Simulation summary

| compound | system | functional | remark | net Mo growth per cycle (200 °C) [atoms/nm²] |
|---|---|---|---|---|
| thermally activated molybdenum ALD on (110)-oriented Mo with (η6-C6H5Me)2Mo in the first half-cycle and (CH3)2NNH2 in the second | doses: 10 Pa for 2 s then 100 Pa for 10 s, with 5 s purges | a mean-field microkinetic model on r²SCAN+rVV10//rev-vdW-DF2 (worse than guessing on published processes) | this model missed its lab check; the model has no sink for the precursor's carbon, so any that stays limits growth; saturation is unsure, as dense layers rebuild the surface; no growth of Mo, with solid C favoured; that may be false, as this functional puts deposition too far uphill; not yet steady | 0.00 |